CdZnW2O8 in P2, +1.6% uniaxial strain along [001] / PBE (remark: doubtful) / hole effective mass (harmonic mean over directions): 1.641 m0
tetragonal BiOI in P4/nmm / PBE+D3(BJ) / hole effective mass (harmonic mean over directions): 0.624 m0
orthorhombic Pb2SnTiO6 in Amm2 / AM05 (remark: doubtful) / hole effective mass (harmonic mean over directions): 0.652 m0
Cd4Be2S3Se3 in P3m1 / rSCAN / hole effective mass (harmonic mean over directions): 0.487 m0
tetragonal PbCd4S4Se in I-4m2, under biaxial strain of +3% in the (100) plane / LDA / hole effective mass (harmonic mean over directions): 1.367 m0 / strain-induced change in total energy: 11.67 meV/atom / average in-plane normal stress (+ tensile, − compressive): 2.482 GPa
monoclinic WMo4S10 in Cm, under biaxial strain of +2% in the (100) plane / GFN1-xTB (tight binding) / hole effective mass (harmonic mean over directions): 0.909 m0 / strain-induced change in total energy: 4.735 meV/atom / average in-plane normal stress (+ tensile, − compressive): 2.111 GPa
BaCaTi2O6 in Fm-3m, on the lattice of BaSrTi2O6 / PBEsol (remark: doubtful) / hole effective mass (harmonic mean over directions): 1.141 m0
geikielite (magnesium titanium trioxide), pressure: 2.5 GPa / r2SCAN (remark: doubtful) / hole effective mass (harmonic mean over directions): 2.389 m0
monoclinic magnesium metagermanate in C2/m, under biaxial strain of +2% in the (001) plane / revPBE+D3(BJ) / hole effective mass (harmonic mean over directions): 3.175 m0
monoclinic KLiTaNbO6 in C2 / WC (remark: doubtful) / hole effective mass (harmonic mean over directions): 1.746 m0
trigonal In2AlP2As in P3m1 / PW91 / hole effective mass (harmonic mean over directions): 0.121 m0
HfZr2TiO8 in P2, +2.25% shear strain between [010] and [001] / r2SCAN (remark: doubtful) / hole effective mass (harmonic mean over directions): 2.927 m0
rhombohedral GaAlSb2 in R3m / GLLB-SC / hole effective mass (harmonic mean over directions): 0.107 m0
CaB2PtO6 in R-3, +1.5% biaxial strain in the (10-10) plane / PW91 (remark: doubtful) / hole effective mass (harmonic mean over directions): 2.331 m0
monoclinic HfSi3O8 in C2 / PBEsol (remark: doubtful) / hole effective mass (harmonic mean over directions): 2.165 m0
hexagonal WMoS4 in P-6m2, under biaxial strain of -1.5% in the (0001) plane / PBE+D3(BJ) / hole effective mass (harmonic mean over directions): 0.752 m0 / strain-induced change in total energy: 7.668 meV/atom / average in-plane normal stress (+ tensile, − compressive): -4.656 GPa
rhombohedral TiSi4C5 in R3m, under biaxial strain of -2% in the (0001) plane / PBEsol / hole effective mass (harmonic mean over directions): 0.803 m0 / strain-induced change in total energy: 14.55 meV/atom / average in-plane normal stress (+ tensile, − compressive): -11.12 GPa
tetragonal LaYAl2O6 in I-42m, [001] axis strained by -4.5%, remaining dimensions unchanged / PBE (remark: doubtful) / hole effective mass (harmonic mean over directions): 1.998 m0
orthorhombic YScAlN3 in Imm2 / PBE / hole effective mass (harmonic mean over directions): 0.385 m0
triclinic Si3GeP4SeO in P1 / PBE (remark: doubtful) / hole effective mass (harmonic mean over directions): 0.296 m0
B2NP in P-6m2, at 1 GPa / PBE+D3 / hole effective mass (harmonic mean over directions): 0.094 m0
tetragonal Cu2HgTiS4 in I-42m / PBEsol (remark: doubtful) / hole effective mass (harmonic mean over directions): 0.815 m0
1:2 ordered perovskite barium magnesium niobium oxide / r2SCAN (remark: doubtful) / hole effective mass (harmonic mean over directions): 1.297 m0
tetragonal Cu2InAlSe4 in I-4 / PBEsol (remark: doubtful: the gap is so narrow that the bands may be inverted) / hole effective mass (harmonic mean over directions): 0.130 m0
KAgTe in P4/nmm / PBEsol / hole effective mass (harmonic mean over directions): 0.296 m0 / VRH shear modulus G: 11.96 GPa / Hill-averaged Young's modulus: 31.13 GPa / elastic stiffness c11: 52.58 GPa / elastic stiffness c12: 8.19 GPa
monoclinic YScInN3 in C2/m, pressure: 8 GPa / GLLB-SC / hole effective mass (harmonic mean over directions): 0.660 m0
tetragonal HfZrTi2O8 in P422, uniaxial strain ∥ [110]: -1.5% / r2SCAN (remark: doubtful) / hole effective mass (harmonic mean over directions): 1.868 m0
orthorhombic Sn2SiGeO8 in Immm, under biaxial strain of +2% in the (001) plane / PBE / hole effective mass (harmonic mean over directions): 1.434 m0 / strain-induced change in total energy: 14.72 meV/atom / average in-plane normal stress (+ tensile, − compressive): 10.95 GPa
trigonal W4SSe7 in P3m1 / PBE+D3(BJ) / hole effective mass (harmonic mean over directions): 0.976 m0
rhombohedral Zn5S3Se2 in R3m / PBEsol / hole effective mass (harmonic mean over directions): 0.330 m0
trigonal lanthanum lutetium oxide in P-3m1 / PBEsol / hole effective mass (harmonic mean over directions): 5.794 m0 / VRH shear modulus G: 32.81 GPa / Hill-averaged Young's modulus: 91.27 GPa / elastic stiffness c11: 221.1 GPa / elastic stiffness c12: 155.6 GPa
orthorhombic Mg3Zn4S3Se4 in Imm2, -4.5% (001) biaxial strain, out-of-plane dimension fixed / PBEsol / hole effective mass (harmonic mean over directions): 0.462 m0 / strain-induced change in total energy: 42.91 meV/atom / average in-plane normal stress (+ tensile, − compressive): -7.325 GPa